Calculated properties

According to AM05, ZnO (space group #216) has a longitudinal speed of sound in a polycrystal of 5.862 km/s, a transverse speed of sound in a polycrystal of 2.673 km/s and an elastic Debye temperature of 392.8 K. In experiments on ZnO (wurtzite, P63mc), the transverse speed of sound is 2.833 km/s (single crystal, 293 K, Hill average from single-crystal constants, ultrasonic pulse) and the Debye temperature is 416 K (calorimetric, low-temperature limit). In experiments on ZnO (zincite, P63mc), the longitudinal speed of sound is 6.4 km/s. According to DFT-PBE, the (110) surface of NaLiGaH2 (space group I4mm) (8.5 Å film) has a distance between the film's outermost nuclei of 7.056 Å and a shortest distance between two atoms of 1.773 Å. According to optB88-vdW, antifluorite Mg$_2$Sn (remark: doubtful) has a density of states within about 0.2 eV of the Fermi level of 0.076 states/eV per atom. At the DFT-PBE level, the (001) surface of W2MoSi6 (space group C222) (13.1 Å film) (remark: doubtful: it includes the strain energy of another functional's geometry) shows a surface energy of 2.0 J/m².